SrW$_2$O$_6$ [C2/m, #12], -1% biaxial strain in the (001) plane
functional: HSE06
remark: without LO-TO splitting
highest phonon wavenumber at q = 0 (without LO–TO splitting): 802 cm-1

InAlPSb [P-4m2]
functional: HSE06
computed minimum vertical band gap: 0.866 eV

SnS2 [Pna21]
functional: r2SCAN
ΔH$_f$: -0.42 eV atom⁻¹
measured: SnS2 (berndtite, P-3m1): formation enthalpy = -153.6 kJ/mol (298 K)

AlGaV$_2$O$_8$ [Cm, #8]
functional: MACE-MPA-0 (machine-learned potential)
G$_{Hill}$: 57.11 GPa
Hill-averaged Young's modulus: 149.9 GPa
maximum zone-centre phonon frequency ω$_{max}$ of the modelled cell: 905.3 cm-1
ΔE$_{mix}$ vs. C2/m AlVO$_4$ and C2/m GaVO$_4$: 4.972 meV/atom
ν$_{VRH}$: 0.313
isotropic aggregate V$_P$: 7.314 km/s

MgHgGe$_2$As$_4$ [I$\bar{4}$, #82]
functional: PET-OMat-S (machine-learned potential)
volume per atom: 26.0 Å³ per atom

MgHg$_2$Zn$_3$Te$_6$ [P3m1, #156], -3.6% uniaxial strain along [0001], other dimensions held
functional: DD-RSH-CAM
computed energy gap: 1.56 eV

Ca$_3$CdO$_4$ [Pm$\bar{3}$m, #221]
functional: LDA
harmonic average of the effective mass of holes over crystal directions: 0.824 m_e

Mg$_2$Cd$_3$S$_5$ [R$\bar{3}$m, #166]
functional: LDA (VWN)
computed energy gap: 0.79 eV

La$_2$GaFeO$_6$ [R$\bar{3}$, #148]
functional: HSE06
remark: not the ground state
net magnetic moment μ: 0.50 μB/atom

Mg$_4$ZnS$_2$Se$_3$ [Imm2, #44]
functional: r2SCAN
remark: without LO-TO splitting
highest phonon wavenumber at q = 0 (without LO–TO splitting): 369 cm-1

Ir3Co [Pm-3m]
functional: r2SCAN
remark: doubtful: a missing or small moment may come from starting with too little spin, or none
lowest zone-center optical phonon frequency (negative if imaginary): 113.4 cm-1
electron-phonon mass enhancement parameter λ: 0.557
mean free path of electrons at 300 K: 4.658 nm

Li$_2$RaGeSe$_4$ [I$\bar{4}$2m, #121]
functional: PBEsol
static ε$_r$: 9.8

HfTiZrPd [P4mm, #99]
functional: PBEsol
bulk elastic modulus: 130 GPa

Nb$_2$Pt [I4/mcm, #140]
functional: rMS-RPBEl
density of electronic states g(E) within roughly 0.2 eV on either side of the Fermi level: 0.868 states/eV per atom

Tl$_2$H$_2$TeSe [P$\bar{1}$, #2]
functional: SevenNet-l3i5+D3(BJ) (machine-learned potential)
volume per atom: 27.1 Å³ per atom

In$_4$GaAs$_5$ [Imm2, #44]
functional: HSE06
ΔH$_f$: -0.37 eV atom⁻¹